* an O vacancy with added H near the interface of SiO2 on Si0.75Ge0.25(110) strained to Si, 0.3 Å into the amorphous SiO2 from interface 1: TASK (remark: one site in one model; shallow levels aren't counted) stable charge state at the VBM of Si$_{0.75}$Ge$_{0.25}$ 1 e, most stable defect charge when the Fermi energy is at the bottom of the Si$_{0.75}$Ge$_{0.25}$ conduction band -1 e